Computed values

Calculations on Mn_Ir at the (110) APB in AlIr (space group Pm-3m, cubic) (R = 1/2[1-11], after in-plane sliding away from the ideal structure) with RPBE on r2SCAN geometries (remark: not checked against measurements; the reference site may not be converged; a structure wasn't relaxed in its final electronic state; the guest's magnetic state differs between sites) yield a segregation energy at the site closest to the fault plane (negative = bound) of 0.245 eV. Calculations on Hf–N bond scission in Hf(OH)3-NHHf(OH)3 (oxidized Hf nitride surface cluster) by aqueous H2O2 with retention of the O–O bond (3 extra explicit H2O, [etchant] = 1 M, incoming ligand coordinates to the metal first) with PBE0-D3(BJ)/SMD//B3LYP-D4 (remark: this method missed its lab check; the change with temperature is unreliable; the metal has fewer neighbors than in many solids, so may react far more easily than its film; the metal may hold too few waters; ωB97M-V's barriers on metals are below measured ones; forms with a further bridge, which can be much lower, were left out) yield a log10(k_Eyring/s⁻¹) per bond at 80 °C with 1 mol/L etchant of 4.3. Calculations on *NHN → *N2 + *H over Ru(10-11) with harmonic transition-state theory on optB88-vdW//rev-vdW-DF2 (remark: the same calculation in rev-vdW-DF2 missed its lab check on barriers) yield a 200 °C forward rate constant, log10(k/s⁻¹) of 5.7, a 300 °C forward rate constant, log10(k/s⁻¹) of 7.0, a 400 °C forward rate constant, log10(k/s⁻¹) of 8.0 and a log10(k_rev/s⁻¹) at 300 °C, per site at unit coverages of 3.1. With CCSD(T)//ωB97M-V, we obtain for the gas-phase reaction SiCl3OH → SiCl2O + HCl (remark: the same calculation in ωB97M-V missed its lab check on main-group barriers; the saddle lies below the separated products) an activation enthalpy of an individual reaction step at 298 K of 252.0 kJ mol⁻¹. Calculations on the splitting of a free, rearranged GaHF2⁺ ion into neutral GaF2 and a singly charged hydrogen cation with ωB97M-V//ωB97X-D3(BJ) (remark: not checked against measurements) yield a 0 K dissociation energy of 6.75 eV. With DFT (r2SCAN), we obtain for the (111) superlattice intrinsic stacking fault in AlTi (space group P4/mmm, tetragonal) (fault vector 1/6[11-2], 2% in-plane biaxial tensile strain) (remark: this method missed its lab check; a lower, probably false magnetic state was set aside) a planar fault energy of 178 mJ/m². Calculations on the gas-phase dissociation NHiPr → iPr + NH (parent molecule: isopropylaminyl radical) with CCSD(T)//ωB97X-D3(BJ) (remark: not checked against measurements) yield a bond dissociation energy at 0 K of 3.28 eV. With hybrid DFT (HSE06), we obtain for the N_O defect in a-In-Ga-Zn-O with a cation ratio of In:Ga:Zn = 2:1:2 (parent site O, CN = 4: Zn 2.01 Å, In 2.08 Å, In 2.19 Å, In 2.24 Å, Fermi level: CBM, references: ½N2, ½O2) (remark: a learned potential made the glass; not checked against measurements, and a related check on crystals missed; one site in one model) a formation energy at charge +1 of 5.08 eV and a formation energy at charge -1 of 3.74 eV. With r2SCAN+rVV10, we obtain for oxygen-deficient m-HfO2, S.G. P21/c, 1.56% of the oxygen sublattice vacant without charge compensation (epitaxially constrained to the polar phase's +2% biaxially strained (111) plane, in its own most stable orientation, Hf32O63 cell) (remark: not checked against measurements) an energy relative to the polar orthorhombic Pca2_1 film of -11.7 meV per formula unit. With RPBE//r2SCAN+rVV10, we obtain for the reaction O-Hf(C5H5)(NMe2)2* + NH3 → O-Hf(C5H5)(NH2)(NMe2)* + HNMe2 (co-reactant's ligand exchange; following O-H* + HfCp(NMe2)3 → O-Hf(C5H5)(NMe2)2* + HNMe2; the grafted Hf is bonded to one O of the surface) on α-cristobalite SiO2(101) with 4.9 single silanols per nm² (1.63 nm² cell) (remark: r2SCAN+rVV10 missed its lab check on barriers; a higher saddle may lie on the way; a lower path may exist; other bonds change too) a barrier for the back reaction of the adsorbed products of 0.84 eV. With scalar-relativistic CCSD(T), we obtain for the isolated neutral B–Nb diatomic system (lowest state found, E(AB) − E(A) − E(B)) (remark: not checked against measurements) a potential energy of interaction with the atoms 0.4 Å apart of 857.0 eV, a potential energy of interaction with the atoms 0.45 Å apart of 619.4 eV, a potential energy of interaction with the atoms 0.5 Å apart of 458.8 eV, a potential energy of interaction with the atoms 0.6 Å apart of 266.9 eV, a potential energy of interaction with the atoms 0.7 Å apart of 160.8 eV and a potential energy of interaction with the atoms 0.8 Å apart of 96.56 eV. Calculations on H interstitial in amorphous In-Ga-Zn-O (In:Ga:Zn = 1:3:6) (154-atom cell, configuration 1) with HSE06 (relaxed in HSE06) (remark: a learned potential made the glass; not checked against measurements; the RPA puts such levels lower in energy) yield a position of the (+1/-1) defect level below the bottom of the conduction band (energetically most favourable site for each charge, hydride centres only at -1) of -0.32 eV and a trap depth below E_C of the (+1/-1) level, with the energetically preferred site taken for each charge of -0.17 eV. Calculations on an In atom (with a share of the trapped electrons; neighbours O at 2.17, 2.19, 2.26, 2.37 and 2.55 Å; nearest metal Ga at 2.79 Å; 3.07 Å from the defect) at interstitial H (charge -1; as a hydroxyl; nearest metals Ga at 2.6 Å, Zn at 2.6 Å, Zn at 2.8 Å, In at 2.9 Å and In at 3.1 Å) in amorphous form of InGaZnO4 with r2SCAN ΔSCF (remark: not checked against measurements; a learned potential made the glass; metals trap two of the electrons, and in HSE06 such forms are almost never as stable as charge +1; without the cell's charged background, about 0.2 eV higher per unit of positive charge) yield a XPS chemical shift ΔE_b of the In 3d level relative to its mean in the defect-free film of 0.00 eV. With r2SCAN+rVV10//rev-vdW-DF2, we obtain for the loss of one Br atom from adsorbed Ti(NH3)Br3 to the N/Ti-terminated TiN(100) surface, leaving Ti(NH3)Br2* and Br* (remark: this method puts whole depositions too far uphill) a reaction energy at infinite separation of the adsorbed species of 0.76 eV. With HISS, we obtain for Pt at the Ga position (Pt_Ga) in zinc-blende GaAs (space group F-43m, cubic) (total magnetic moment 2 μB for q = +1 and 3 μB for q = 0) (remark: the spin is unsure; such values missed their lab check) an E(q = +1, R_eq of q = 0) − E(q = +1, R_eq of q = +1) of 0.11 eV, a Huang–Rhys S of the final charge state +1 after a vertical transition at the geometry of charge state 0 of 7.1, an accepting-mode phonon energy ħΩ for charge state +1, along the +1/0 configuration coordinate of 14 meV, an E(q = 0, R_eq of q = +1) − E(q = 0, R_eq of q = 0) of 0.12 eV, a Huang–Rhys S of the final charge state 0 after a vertical transition at the geometry of charge state +1 of 7.6 and an accepting-mode phonon energy ħΩ for charge state 0, along the +1/0 configuration coordinate of 15 meV. Calculations on an O atom (bonded to 4 In; 3.14 Å from the defect) at interstitial H (charge -1; as a hydroxyl; nearest metals Zn at 2.4 Å, In at 2.6 Å, In at 2.7 Å, In at 2.7 Å and In at 2.8 Å) in amorphous InGaZnO_x (In/Ga/Zn molar ratio 5/1/3) with LAK on r2SCAN geometries (remark: such values missed their lab check; a learned potential made the glass; it may ionize in a larger cell; metals trap two of the electrons, and in HSE06 such forms are almost never as stable as charge +1; the sign means little, as η is near 1) yield a NQCC C_Q for ¹⁷O of 2.54 MHz.